Task: estimate the DFT (PBEsol) result for LiTiTe2 (P-3m1).
Answer: density of states within about 0.2 eV of the Fermi level 0.573 states/eV per atom, mean Fermi velocity 3.105 10⁵ m/s, spin polarisation near the Fermi level 17.10 % and largest spin moment on one atom 0.443 μB

Task: estimate the HSE06 hybrid DFT result for a (100) slab of tetragonal BIrNSr (P4/nmm) (9.4 Å thick layer).
Answer: density of states within about 0.2 eV of the Fermi level 0.279 states/eV per atom